1. VZn$_{3}$ (Cmcm): PBEsol E$_{f}$ 0.0 eV per atom
2. Nb$_{3}$Zn$_{2}$In (P4/mmm): r²SCAN+SOC E$_{f}$ -0.1 eV per atom
3. Co4PtNi (P6/mmm): r²SCAN+rVV10 E$_{f}$ -0.1 eV per atom
4. CaLaIrNi (Amm2): PBEsol E$_{f}$ -0.4 eV per atom
5. Hg$_{3}$Zn$_{3}$Se$_{4}$Te$_{2}$ (Cm): rMS-RPBEl (remark: doubtful: it includes the strain energy of another functional's geometry) E$_{f}$ -0.3 eV per atom
6. TiNbGaC (P-6m2): HSE06 E$_{f}$ -0.8 eV per atom
7. Zn4TeSe3 (Pm-3m): AM05 E$_{f}$ -0.3 eV per atom
8. ScTiW (Imma): r2SCAN E$_{f}$ 0.2 eV per atom